{"compound": "LaTiPt2Ga", "space_group": "I-4m2", "method": "PBEsol", "bulk modulus B_0 [GPa]": 134}
{"compound": "Sc3InS", "space_group": "Pm-3m", "method": "PET-MAD-S 1.6 (machine-learned potential)", "bulk modulus B_0 [GPa]": 81}